[PBEsol] tetragonal ZrPt2Ag [I4/mmm]: θD from the mean sound velocity = 313.2 K
[LDA] tetragonal RbSrH2F [P4/mmm]: θD from the mean sound velocity = 286.6 K
[BEEF-vdW] tetragonal BiGaO2S [P4mm]: θD from the mean sound velocity = 310.2 K
[PBEsol] HfZrCB [P4/mmm]: θD from the mean sound velocity = 530.5 K